With r2SCAN meta-GGA, we obtain for tetragonal Ni6Cu2Al in P4_2/mnm, No. 136 a states at the Fermi level per eV per atom of its element (Ni 3d) of 1.04, a states at the Fermi level per eV per atom of its element (Cu 3d) of 0.21 and a states at the Fermi level per eV per atom of its element (Al 3p) of 0.17. Calculations on SrLa2Ni2 in P4/mbm with r2SCAN meta-GGA yield a volume of 27 Å³ per atom.